Computed values

Q: What does HSE06 give for a Si vacancy near the interface of SiO2 on 4H-SiC(11-20) (in 4H-SiC, d = 2.2 Å from interface 2, site CN = 4 (C)) (remark: one site in one model; a metastable level; the defect moves or rebonds away from this site; includes a wider rearrangement of the stack; this method missed its lab check)?
A: The (+1/0) charge transition level above the VBM of 4H-SiC is 2.51 eV, the +1/0 transition level below the CBM of 4H-SiC is 0.62 eV, the Fermi level above the amorphous SiO2 VBM at which charge states +1 and 0 have equal formation energy is 4.63 eV, the E_C − E_t (+1/0, a-SiO2) is 2.85 eV, the (0/-1) charge transition level above the VBM of 4H-SiC is 2.10 eV and the 0/-1 transition level below the CBM of 4H-SiC is 1.04 eV.